First-principles data

With DD-PBE0 on HSE06 geometries, we obtain for a magnesium–magnesium defect pair (MgIn–MgIn) in cubic indium sesquioxide (charge -1, spin 1/2, on the In site with 6 O at a mean 2.18 Å and the In site with 6 O at a mean 2.19 Å, about C1 symmetry, nucleus: Mg with 6 O at 2.10 to 2.18 Å, part of the defect, 2.1 Å from the atom with the most spin) (remark: this charge is never the stable one; the isotropic part lacks core polarization) a ²⁵Mg isotropic hyperfine coupling constant of 3.41 MHz and a ²⁵Mg axial hyperfine parameter b (A∥ = a + 2b) of -0.25 MHz.
Calculations on the band of the O-H stretch of weakly hydrogen-bonded OH bonded to Si (the lower in wavenumber of 2 such; one mode per cell) at the reacting site before the step Hf-O-H* + AlMe3 → Hf-O-AlMe2* + CH4 (earlier: HfCl4 binds at O-H and loses Cl as HCl, then H2O replaces the grafted group's Cl with OH, releasing HCl (three times)) on SiO2(101) (α-cristobalite, 4.9 single silanols/nm²) (1.6 nm² supercell) with r2SCAN+rVV10 (remark: not checked against measurements) yield an infrared intensity per cell for polarization perpendicular to the surface of 16 km/mol.
With r2SCAN on HSE06 geometries, we obtain for Os on Al's site in wurtzite AlN (P63mc) (charge -2, spin 3/2, about C3v symmetry, nucleus: N with 3 Al at 1.82 Å and 1 Os at 2.10 Å, 2.1 Å from the atom with the most spin) (remark: in a test radical the isotropic part was over 25% off the all-electron value) an isotropic ¹⁴N hfcc of 1.62 MHz and a ¹⁴N dipolar HFCC A_dip (A∥ = A_iso + 2A_dip) of -0.80 MHz.
Calculations on an O atom (in C4H13N2OZr; bonded to H and Zr) of the adsorbed product of the step O-Zr(NMe2)3* + H2O → O-Zr(NMe2)2(OH)* + HNMe2 (earlier: Zr(NMe2)4 binds at O-H and loses NMe2 as HNMe2) on HfO2(-111) (monoclinic, hydroxylated, 2.3 terminal OH nm⁻² + 2.3 bridging OH nm⁻²) (surface concentration Γ = 0.76 nm⁻²) with HSE06 ΔSCF on r2SCAN+rVV10 geometries (remark: its lab check passed, but had no case like this; the product may have lower forms) yield an E_B(O 1s) (adsorbate-free surface E_vac = 0, calibrated to one experimental line) of 536.61 eV and a ΔE_B(O 1s) relative to the substrate line of 1.42 eV.
Calculations on Mo-site K in amorphous Mo2C (mean value over the sites sampled) with RPBE on r2SCAN geometries (remark: not checked against measurements; a learned potential made the glass) yield a formation energy of the substitutional atom, bulk K and Mo references of 5.40 eV.
Calculations on an M-phase (P21/c) HfO2 (-111) film with 6 layers of metal ions and vacuum on both sides (2 H2O adsorbed per face, 2 Gd for Hf and 1 O vacancy per 44 Å² cell, dopants in the second cation layer) with r2SCAN+rVV10 (remark: not checked against measurements; sensitive to the arrangement of H; the k-mesh can miss a band edge; 4f levels left out) yield an ionization energy of the surface near the dopants of 6.17 eV, an energy from the valence band maximum to the vacuum level at the far face of 6.52 eV, a χ (dopant-side surface) of 1.55 eV, an electron affinity of the far surface of 1.90 eV and a calculated VBM–CBM gap (counting any surface states) of 4.62 eV.
Calculations on the [VF5(OH)]⁻ + H⁺ + e⁻ ⇌ [VF5(H2O)]⁻ couple in water with r2SCAN-D4/SMD//B3LYP-D4 with no outer waters (remark: the same calculation in ωB97M-V/SMD missed its lab check; the method's mean absolute error on like measurements is 0.26 V) yield a standard reduction potential vs. SHE of 1.04 V.
With PBEsol (partly with r2SCAN force constants) + T-matrix and Boltzmann transport, we obtain for substitutional tungsten (WC) in cubic diamond (carbon) (q = +2, W relaxed off-site, no electron–phonon scattering, defect density 1e20 cm⁻³) (remark: the same calculation in r2SCAN missed its lab check on dopants that give free carriers; from a small supercell, whose images affect the defect strongly) a phonon thermal conductivity at 300 K with mean free paths limited to 20 nm by boundary scattering of 57.5 W/m·K, a phonon thermal conductivity at 300 K with mean free paths limited to 100 nm by boundary scattering of 133 W/m·K and a phonon thermal conductivity at 300 K with mean free paths limited to 1000 nm by boundary scattering of 211 W/m·K.
Calculations on F migration by the interstitial mechanism in Ni2Al3 (P-3m1) (in the fastest direction, within the (001) plane) with RPBE + harmonic transition-state theory on rescaled r2SCAN geometries and vibrations (remark: not checked against measurements; the barrier within one plane is at rougher settings; one saddle of the network is mostly a move of host atoms, with an assumed prefactor; one hop wasn't confirmed by a DFT saddle, so a barrier may be higher; reaching this path from the most stable site may cost more) yield a log10 diffusivity (m²/s, T = 100 °C) of -20.1, a log10 diffusivity (m²/s, T = 400 °C) of -14.3, a log10 diffusivity (m²/s, T = 800 °C) of -11.6, an Arrhenius activation energy E_a of diffusion at 400 °C of 0.97 eV and a log10 of the diffusion pre-exponential factor D_0 (m²/s) at 400 °C of -7.0.
With HISS, we obtain for an arsenic–hydrogen defect pair (As(Si)–H(i)) in 4H-silicon carbide (quasi-cubic (k) Si site, total magnetic moment 1 μB for q = +1 and 0 μB for q = 0, metastable configuration for q = +1) (remark: one charge is never the lowest (negative U)) a generalized coordinate change ΔQ, charge states +1/0 of 1.06 amu^½ Å and a maximum displacement of any atom between the q = +1 and q = 0 geometries of 0.15 Å.
Calculations on a shorted metal-ferroelectric-metal structure of Pca2_1 HfO2(001) with W(110) as top and bottom electrodes (8 cation planes thick, bcc W strained to fit the film, abrupt single-domain model, polarization counted from cubic fluorite, with 1 O added for each outermost cation at its top interface, polarized away from the top interface) with RPBE on r2SCAN+rVV10 geometries (remark: the same calculation in HSE06 missed its lab check) yield a Φ_n (P pointing away from the interface) of 1.94 eV, a φ_Bn at the interface where P points from the film into the electrode of 2.15 eV, a hole barrier Φ_h at the interface with negative bound polarization charge of 2.63 eV and a hole barrier height for polarization directed toward the interface of 2.41 eV.
Calculations on the reaction Si-O + H2S → Si-SH + H-O of one molecule with one Si-O bond in SiO2 (amorphous, Si:OH = 6:1, model formula Si36O75H6) (one representative site, d(Si–O) = 1.61 Å, ∠Si–O–Si = 156°, attacked Si bound to 4 O, leaving O to 2 Si) with PBE0-D3(BJ) on r2SCAN+rVV10 geometries (remark: not checked against measurements; the glass is a bond-switching model) yield an encounter complex energy relative to the infinitely separated molecule and glass of -0.20 eV.
Calculations on the reaction Si-O + HBr → Si-Br + H-O of one molecule with one Si-O bond in amorphous La2Si2O7 (at one 1.66 Å bond picked as typical, with the attacked Si bonded to 4 O, and the leaving O to 2 Si at an angle of 118° to the bond, before the molecule comes) with r2SCAN+rVV10 (remark: a learned potential made the glass) yield a net Bader charge of the silicon atom under attack of 3.21 e and a q_Bader(leaving O) of -1.65 e.
Calculations on the gas-phase reaction Ru(cyclo[CHCHCHCHN])(EtCp) + SiF(OSiH3)3 → Ru(cyclo[CHCHCHCHN])F + Si(OSiH3)3(cyclo[C(CH2CH3)CHCHCHCH]) (second reactant: a molecular model of a fluoride; surface modeled: silica) with ωB97M-V//ωB97X-D3(BJ) (remark: not checked against measurements) yield an enthalpy of reaction at 298 K of 390.9 kJ mol⁻¹, a Gibbs free energy of the products relative to the reactants at 100 °C and 1 bar of 385.0 kJ mol⁻¹, a Gibbs free energy of the products relative to the reactants at 200 °C and 1 bar of 383.5 kJ mol⁻¹, a Gibbs free energy of the products relative to the reactants at 300 °C and 1 bar of 382.0 kJ mol⁻¹ and a Gibbs free energy of the products relative to the reactants at 400 °C and 1 bar of 380.6 kJ mol⁻¹.
Calculations on the reaction O(surface) + H2S(g) → S(surface) + H2O(g) on initially bare tetragonal SrTiO3(001), SrO-ended, after replacing 0.8 O per nm² by S (surface unit cell of 1.21 nm²) with r2SCAN+rVV10 (remark: not checked against measurements) yield a mean differential reaction energy over the range from zero to this coverage of -1.36 eV.
Calculations on an O atom (neighbours Zn at 1.89 Å (which has 4 O), Zn at 1.96 Å (5 O), In at 1.98 Å (5 O); 2.5 Å from the defect) at an O vacancy with one H 3.7 Å away (charge -1; as H on metal; the missing O was bonded to 4 In; the metals nearest to the vacant site are Ga at 1.7 Å, In at 1.7 Å, In at 1.8 Å, In at 3.2 Å and Zn at 3.6 Å) in amorphous 4:1:1 indium-gallium-zinc oxide with LAK ΔSCF on r2SCAN geometries (remark: not checked against measurements; a learned potential made the glass; it may ionize in a larger cell; metals trap two of the electrons, and in HSE06 such forms are almost never as stable as charge +1; without the cell's charged background, about 0.2 eV higher per unit of positive charge) yield an O 1s core-level binding energy shift relative to the O average in the defect-free film of -0.75 eV.
With RPBE on r2SCAN geometries, we obtain for nickel-site calcium (CaNi) in trinickel silicide (Ni3Si) (Pm-3m, #221) (chemical potentials bounded by the elemental phases or spontaneous vacancy formation, competing compounds not considered) (remark: not checked against measurements) a heat of solution of bulk calcium at the Ni-rich limit of 2.87 eV and a heat of solution of bulk calcium at the Si-rich limit of 2.30 eV.
With PBEsol ΔSCF on HSE06 geometries, we obtain for an O atom (bonded to 3 Al at 1.75 to 1.82 Å; 3.5 Å from the defect's centre; 3.4 Å into the amorphous Al2O3 from the interface) at an O vacancy with added 2 H (charge +2; 0.4 Å into the amorphous Al2O3 from the interface) in a stack of a-Al2O3-coated a-SiO2 (remark: atoms' shifts narrowly missed their lab check; one small model of the interface; includes a wider rearrangement of the stack) an O 1s CLS vs. mean BE inside defect-free a-Al2O3 of 1.80 eV, an O 1s core-level shift in the initial-state approximation, relative to the average for atoms inside the amorphous Al2O3 in the absence of the defect of 1.69 eV and an O 1s binding energy shift arising from final-state effects, relative to the average line inside the amorphous Al2O3 in the absence of the defect of 0.11 eV.
With r2SCAN with semicore states, we obtain for an O atom (bonded to 3 Ga at 1.83 to 1.97 Å) in amorphous Ga-Zn mixed oxide with a molar Ga-to-Zn ratio of 5:1 (defect-free quenched configuration #7) (remark: such values missed their lab check; a learned potential made the glass) a ¹⁷O C_Q of 5.33 MHz.
With LAK on r2SCAN geometries, we obtain for an O atom (neighbours Ga at 1.86 Å (which has 4 O), Ga at 1.87 Å (5 O), Zn at 2.13 Å (4 O), In at 2.57 Å (7 O); 2.49 Å from the defect) at interstitial H (charge -1; as H on metal; nearest metals Zn at 1.7 Å, Ga at 1.9 Å, Zn at 2.4 Å, Ga at 2.5 Å and In at 3.4 Å) in amorphous 1:2:1 indium-gallium-zinc oxide (remark: such values missed their lab check; a learned potential made the glass; usually not the lowest form at this charge) a ¹⁷O C_Q of 2.68 MHz and an electric field gradient asymmetry parameter of 0.72.
Calculations on a Ga atom (bonded to 4 O; 2.77 Å from the defect) at an O vacancy holding two H (charge +2; as one H on metal and a hydroxyl; the missing O was bonded to 1 In, 1 Ga and 1 Zn; nearest metals Ga at 2.1 Å, Zn at 2.2 Å, In at 2.7 Å, Ga at 2.8 Å and Zn at 3.1 Å) in amorphous 1:4:1 indium-gallium-zinc oxide with LAK on r2SCAN geometries (remark: such values missed their lab check; a learned potential made the glass) yield a ⁷¹Ga NMR quadrupolar coupling parameter C_Q of 13.6 MHz.
Calculations on a manganese–sulfur defect pair (MnGa–SN) in wurtzite gallium(III) nitride (P63mc, #186) (charge +1, Cs symmetry, local vibrational mode: the 3rd highest of 3, in a phonon gap) with r²SCAN (remark: its lab check passed, but had no case like this) yield a harmonic vibrational wavenumber of 373 cm⁻¹ and a harmonic frequency with ³⁴S substituted for the defect's ³²S of 366 cm⁻¹.
Calculations on the breaking of the Si-O bond in a cluster model of SiO2, Si(OH)3-OSi(OH)3, on reaction with HF in the aqueous phase (no explicit water beyond the model, etchant concentration 1 mol·L⁻¹, associative mechanism) with DLPNO-CCSD(T)/CBS//B3LYP-D4 plus ωB97M-V/SMD solvation (remark: this method missed its lab check) yield a Gibbs free energy of association of the separated reactants into the reactant complex at 25 °C of 6.5 kJ mol⁻¹, a Gibbs free energy of the first transition state (Si-F bond formation and H transfer) relative to the separated reactants at 25 °C of 102.6 kJ mol⁻¹, a ΔG(INT) vs. separated reactants (adduct, 25 °C) of 8.2 kJ mol⁻¹, a ΔG(TS2, Si–O cleavage + H transfer) vs. separated reactants at 25 °C of 100.3 kJ mol⁻¹ and a ΔG of the product complex vs. separated reactants (25 °C) of -4.3 kJ mol⁻¹.
Calculations on the ligand transfer F* + Al(CH3)2(OCH3) → OCH3* + AlF(CH3)2, which hands OCH3 to a top La atom (originally bonded to 9 F) on LaF3(0001) (1.33 nm² cell) with ωB97M-V//r2SCAN+rVV10 (remark: not checked against measurements; other bonds change too) yield a reaction energy from the separated reactants to the separated products of -0.07 eV, an energy of the adsorbed product state with respect to the separated reactants of -2.06 eV and an E_des of the gaseous product of 1.99 eV.